Simulation summary

[HSE06 ΔSCF on r2SCAN+rVV10 geometries] Al2O3 (amorphous, 7.2 surface OH per nm²), F atom (in F2S; bonded to S; one of 2 alike) of reacted SF4 (split into F2OS (with O from the slab, with no bond to the surface), HF (with H from the slab, with no bond to the surface) and F (on Al)), coverage 0.90 per nm² (remark: not checked against measurements; one small patch, and a learned potential made the glass; the surface is metastable, as it has a lower form; other products may be lower): core-level F 1s binding-energy shift (relative to F bonded to S in gaseous SF4, the mean over its unlike such atoms) = -1.82 eV
[RPBE ΔSCF on r2SCAN+rVV10 geometries] bare RuAl(110) surface, F atom (bonded to Mo, and to Al of the surface; F-Mo 2.09 Å, F-surface Al 1.85 Å; one of 2 alike) of intact adsorbed MoF6, coverage 1.00 per nm² (remark: not checked against measurements; partly dissociated, with a bond stretched by over 18%; at best metastable, as a reacted form is lower): core-level F 1s binding-energy shift (relative to F bonded to Mo in gaseous MoF6, after adding the adsorbate-free surface's work function) = -3.60 eV
[RPBE ΔSCF on r2SCAN+rVV10 geometries] bare TiN(100) surface, F atom (bonded to Ti of the surface) of adsorbed atomic F, coverage 0.86 per nm² (remark: not checked against measurements): core-level F 1s binding-energy shift (relative to F bonded to H in gaseous HF, after adding the adsorbate-free surface's work function) = -7.73 eV
[r2SCAN ΔSCF on r2SCAN+rVV10 geometries] clean (100) facet of the cubic polymorph of TaN (distorted structure), F atom (bonded to Ta of the surface; one of 4 alike) of reacted SF6 (split into F2S (on Ta) and 4 × F (on Ta)), coverage 0.65 per nm² (remark: not checked against measurements; the thin slab distorts; the surface is metastable, as it has a lower form; the slab is probably too thin, so it may be 0.4 eV off; other products may be lower): core-level F 1s binding-energy shift (relative to F bonded to S in gaseous SF6, after adding the adsorbate-free surface's work function) = -7.39 eV, initial-state part of the F 1s shift (relative to F bonded to S in gaseous SF6, after adding the adsorbate-free surface's work function) = -3.80 eV, final-state (screening) part of the F 1s shift (relative to F bonded to S in gaseous SF6, after adding the adsorbate-free surface's work function) = -3.59 eV
[PBEsol ΔSCF on r2SCAN+rVV10 geometries] bare Co(0001), F atom (bonded to 3 Co of the surface; one of 3 alike) of reacted ClF3 (split into Cl (on Co) and 3 × F (on Co)), coverage 1.19 per nm² (remark: not checked against measurements; other products may be lower): core-level F 1s binding-energy shift (relative to F bonded to Cl in gaseous ClF3, the mean over its unlike such atoms, after adding the adsorbate-free surface's work function) = -4.23 eV
[PBEsol ΔSCF on r2SCAN+rVV10 geometries] (0001) face of low quartz (α-SiO2), terminated by geminal silanols at 9.7 per nm², F atom (in CF2; bonded to C; one of 2 alike) of reacted CF2 (turned into CHF2O (with OH from the slab, on Si)), coverage 0.70 per nm² (remark: not checked against measurements; other products may be lower): core-level F 1s binding-energy shift (relative to F bonded to C in gaseous CF2) = -3.16 eV
[r2SCAN ΔSCF] rocksalt MgO, F–vacancy defect pair (F_O–Vac_O), charge +1, atom: F with 6 Mg at 2.16 to 2.25 Å, part of the defect (remark: such values missed their lab check, which had only other elements): core-level F 1s binding-energy shift (relative to F on O's site at charge +1) = -0.24 eV, initial-state part of the F 1s shift (relative to F on O's site at charge +1) = -0.07 eV, final-state (screening) part of the F 1s shift (relative to F on O's site at charge +1) = -0.17 eV
[r2SCAN ΔSCF on r2SCAN+rVV10 geometries] (0001) face of AlN with three quarters of its outermost aluminum atoms bound to NH2 and the remainder to NH3, F atom (bonded to B; accepting 2 H bonds from N; one of 3 alike) of intact adsorbed BF3, coverage 1.00 per nm² (remark: not checked against measurements; the slab has an unscreened polarization field): core-level F 1s binding-energy shift (relative to F bonded to B in gaseous BF3) = -4.98 eV, initial-state part of the F 1s shift (relative to F bonded to B in gaseous BF3) = -3.08 eV, final-state (screening) part of the F 1s shift (relative to F bonded to B in gaseous BF3) = -1.90 eV
[r2SCAN ΔSCF on r2SCAN+rVV10 geometries] amorphous InGaZnO4 with 6.9 OH per nm², F atom (bonded to Mo, and to In of the surface; one of 2 alike) of intact adsorbed MoF6, coverage 0.86 per nm² (remark: not checked against measurements; one small patch, and a learned potential made the glass; the surface is metastable, as it has a lower form; at best metastable, as a reacted form is lower; a bond of the surface opens): core-level F 1s binding-energy shift (relative to F bonded to Mo in gaseous MoF6) = -3.74 eV, initial-state part of the F 1s shift (relative to F bonded to Mo in gaseous MoF6) = -2.63 eV, final-state (screening) part of the F 1s shift (relative to F bonded to Mo in gaseous MoF6) = -1.11 eV
[HSE06 ΔSCF on r2SCAN+rVV10 geometries] hydroxylated m-HfO2(-111) with terminal and bridging OH coverages of 2.3 and 2.3 nm⁻², F atom (bonded to C; F-C 1.36 Å; one of 4 alike) of intact adsorbed hexafluorobutadiene, coverage 0.76 per nm² (remark: not checked against measurements; a bond of the surface opens): core-level F 1s binding-energy shift (relative to F bonded to C in gaseous C4F6, 1.35 Å from its heavy neighbour) = -2.07 eV
[PBEsol ΔSCF on r2SCAN geometries] bixbyite In2O3, F–H defect pair (F_i–H_i), charge 0, atom: F with 3 In at 2.14 to 2.43 Å and 5 O at 2.45 to 2.72 Å, part of the defect (remark: such values missed their lab check, which had only other elements): core-level F 1s binding-energy shift (relative to F on O's site at charge +1) = -1.49 eV
[r2SCAN ΔSCF on r2SCAN+rVV10 geometries] Mo(110)-(2×1) with 0.5 ML of O in threefold hollow sites, F atom (bonded to Mo, and to 2 Mo of the surface; one of 2 alike) of intact adsorbed MoF6, coverage 0.89 per nm² (remark: not checked against measurements; partly dissociated, with a bond stretched by over 18%; at best metastable, as a reacted form is lower; a bond of the surface opens): core-level F 1s binding-energy shift (relative to F bonded to Mo in gaseous MoF6, after adding the adsorbate-free surface's work function) = -3.44 eV, initial-state part of the F 1s shift (relative to F bonded to Mo in gaseous MoF6, after adding the adsorbate-free surface's work function) = -0.88 eV, final-state (screening) part of the F 1s shift (relative to F bonded to Mo in gaseous MoF6, after adding the adsorbate-free surface's work function) = -2.56 eV
[RPBE ΔSCF on r2SCAN+rVV10 geometries] pristine (001) facet of C54-type TiSi2, F atom (bonded to Ti of the surface) of reacted octafluorocyclobutane (split into F (on Ti), C4F5 (on Ti) and 2 × F (on Si and Ti)), coverage 0.64 per nm² (remark: not checked against measurements; the thin slab distorts; the surface is metastable, as it has a lower form; other products may be lower): core-level F 1s binding-energy shift (relative to F bonded to C in gaseous C4F8, after adding the adsorbate-free surface's work function) = -7.29 eV
[HSE06 ΔSCF on r2SCAN+rVV10 geometries] amorphous Si3N4 with 4.3 NH2 and 4.3 NH per nm², F atom (bonded to Si; F-Si 1.62 Å) of intact adsorbed SiF4, coverage 0.86 per nm² (remark: not checked against measurements; one small patch, and a learned potential made the glass; the surface is metastable, as it has a lower form; at best metastable, as a reacted form is lower): core-level F 1s binding-energy shift (relative to F bonded to Si in gaseous SiF4) = -4.48 eV
[HSE06 ΔSCF on r2SCAN geometries] alpha-CaF2, vacancy–H defect pair (Vac_Ca–H_i), charge -1, atom: F with 3 Ca at 2.25 Å, 2.6 Å from the defect (remark: such values missed their lab check, which had only other elements): core-level F 1s binding-energy shift (relative to the perfect crystal) = -1.28 eV
[r2SCAN ΔSCF] m-ZrO2, Ge–F defect pair (Ge_Zr–F_i), charge -3, atom: F with 3 Zr at 2.20 to 2.65 Å and 6 O at 2.32 to 2.75 Å, part of the defect (remark: such values missed their lab check, which had only other elements): core-level F 1s binding-energy shift (relative to F on O's site at charge +1) = -2.51 eV, initial-state part of the F 1s shift (relative to F on O's site at charge +1) = -2.30 eV, final-state (screening) part of the F 1s shift (relative to F on O's site at charge +1) = -0.21 eV